Calculated properties

At the LAK with a full core hole on r2SCAN geometries level, an O atom (neighbours Zn at 1.99 Å (which has 5 O), In at 2.15 Å (6 O), In at 2.18 Å (5 O), Zn at 2.50 Å (5 O)) in amorphous InGaZnO4 cooled from the melt at 270 K/ps (pristine structure from quench run 2, 1 eV line broadening, absolute energy scale set by the measured peak of ZnO) (remark: not checked against measurements; a learned potential made the glass) shows an O K-edge σ_abs at peak 1 of 4 of 0.97 Mb, an O K-edge absorption cross section at the 2nd of 4 peaks of 0.74 Mb, an O K-edge XANES intensity at the top of peak 3 of 4 (as a cross section) of 0.50 Mb and a σ_peak (O K-edge, peak 4 of 4) of 0.36 Mb.

At the r2SCAN on r2SCAN+rVV10 geometries level, a surface In atom (bonded to 4 O, and to 2 F of the adsorbate; 1.2 Å below the adsorbate-free surface's top heavy atom) beside reacted F2 (split into 2 × F (on In)) on bare (111) surface of cubic bixbyite In2O3 (adsorbate coverage of 0.56 per nm²) (remark: other products may be lower) shows a ground-state QTAIM charge of In of 2.00 e and a Bader atomic charge q(In) in the core-hole final state, hole charge counted of 2.42 e.

At the r2SCAN+rVV10 level, (Al, Ta) co-doped monoclinic Hf0.5Zr0.5O2 (P21/c) with 6.25% Al and 6.25% Ta on the cation sites (lattice-matched to the polar phase's (001) plane under 0% biaxial strain, own minimum-energy orientation, cation disorder from a single Hf14Zr14Al2Ta2O64 SQS) (remark: not checked against measurements) shows a direction-averaged clamped-strain static permittivity of 19.3, a strain-clamped static relative permittivity normal to the film, longest cell axis out of plane and unique twofold axis in plane of 16.1, a mean high-frequency relative permittivity of 4.75, a smallest principal value of εr^S (static) of 15.9, an intermediate principal component of the static permittivity tensor (clamped) of 20.9 and a largest eigenvalue of the static dielectric tensor at fixed strain of 21.2.

At the HSE06 level, Cl at the O position in cubic yttrium sesquioxide (charge 0, spin 1/2, about C1 symmetry, nucleus: Y with 5 O at 2.18 to 2.44 Å and 1 Cl at 2.64 Å, with the most spin) shows a spin density integrated over the atom's Voronoi cell of 0.269 electrons, a Ns↑ − Ns↓ in the atom's PAW sphere of 0.019 electrons, a Np↑ − Np↓ in the atom's PAW sphere of 0.040 electrons, a d-projected spin magnetization within the atom's PAW sphere of 0.132 electrons and a f-orbital spin population in the atom's PAW sphere of 0.004 electrons.

According to HSE06 ΔSCF on r2SCAN+rVV10 geometries, a C atom (in a molecule with no bond to the surface; bonded to 3 H and C; one of 2 alike) of intact adsorbed Hf(MeCp)2Me(OMe) on a-SiO2 (4.1 Si-CH3/nm²) (adsorbate coverage of 0.69 per nm²) (remark: not checked against measurements; one small patch, and a learned potential made the glass) has a core-level C 1s binding-energy shift (relative to C bonded to 3 H and C in gaseous Hf(MeCp)2Me(OMe)) of -1.16 eV.

According to rev-vdW-DF2, the reaction CoCp(CO)2* → CoCp(CO)* + CO* on Si-terminated CoSi2(111) precovered with 8.1 H per nm² (cell cross-section 1.49 nm^2) (remark: this method missed its lab check on clean surfaces' barriers; the layer has a lower arrangement that the search missed; it binds differently on the clean surface) has a transition-state destabilization relative to the clean surface, both energies referenced to the gas (positive = less stable) of -0.28 eV.

According to r2SCAN+rVV10, the etch step (*Si)2(*SiH)Si• + SF4(g) → (*Si)2(*SiH)SiF + SF3(g) (the dangling bond taking F from SF4) on Si(100)-(2×1), with one H on each dimer atom (1.18 nm² cell) has a zero-point vibrational energy (ZPVE) correction to the barrier height from the adsorbed state of -0.04 eV, a zero-point energy correction to the TS energy with respect to the isolated reactants of -0.04 eV and a zero-point energy correction to the adsorption energy prior to reaction of 0.01 eV.

At the HSE06 on r2SCAN geometries level, an O atom (bonded to 2 Ga and 1 Zn; 2.92 Å from the defect) at an O vacancy holding one H (charge -1; as H on metal; the missing O was bonded to 3 Ga; nearest metals Ga at 1.9 Å, Ga at 2.0 Å, Ga at 2.5 Å, Ga at 2.9 Å and Zn at 3.0 Å) in non-crystalline Ga-Zn oxide of metal composition Ga:Zn = 5:1 (remark: such values missed their lab check; a learned potential made the glass; metals trap two of the electrons; includes a lasting rearrangement of the glass) shows a ¹⁷O QCC (C_Q) of 3.23 MHz.

At the RPBE ΔSCF on r2SCAN+rVV10 geometries level, a surface Ta atom (bonded to 10 Ta, and to Cl of the adsorbate; 0.1 Å above the adsorbate-free surface's top heavy atom; one of 5 alike) beside reacted TaCl5 (split into Cl3Ta (on Ta) and 2 × Cl (on Ta)) on clean Ta(110) surface (adsorbate coverage of 0.81 per nm²) (remark: its lab check passed, but had no case like this; other products may be lower) shows a Ta 4f7/2 BE (vs. EF, one-point calibration to experiment) of 22.05 eV and a ΔBE(Ta 4f7/2) vs. the substrate peak of 0.49 eV.

According to r2SCAN ΔSCF, an O atom (neighbours Ga at 1.82 Å (which has 4 O), In at 2.21 Å (7 O), In at 2.22 Å (5 O); 2.97 Å from the defect) at an O vacancy (charge 0; the missing O was bonded to 1 In and 2 Ga; nearest metals In at 1.7 Å, Ga at 1.8 Å, Ga at 2.8 Å, Ga at 3.1 Å and In at 3.3 Å) in non-crystalline In-Ga oxide of metal composition In:Ga = 1:2 (remark: not checked against measurements; a learned potential made the glass; includes a lasting rearrangement of the glass) has a core-electron binding energy shift ΔCEBE of O 1s from the O mean in the defect-free film of -0.83 eV.

According to r2SCAN+rVV10//rev-vdW-DF2, Al(CH3)2Cl* → Al(CH3)Cl* + CH3* on Al-terminated RuAl(100) with 6.5 CH3 nm⁻² preadsorbed (cell cross-section 1.07 nm^2) (remark: the same calculation in rev-vdW-DF2 missed its lab check on clean surfaces' barriers; the saddle has no imaginary mode on a rigid slab; the layer rearranges into a higher form than its reference, and a lower one may exist) has an ETS relative to the gas-phase reactant of 0.66 eV.

According to r2SCAN+rVV10, regular Si-O bond near the a-HfO2/a-SiO2 interface (1.3 Å into the amorphous SiO2 from interface 1, total charge 0, reaction: among the atoms of Si-O + HCl, a step that breaks Cl-H and forms O-H and Si-Cl) (remark: one path at one site in one model; a more direct path may be much lower; more than one step, with one saddle converged; not checked against measurements) has an ETS relative to neutral site + HCl(g) of 2.82 eV.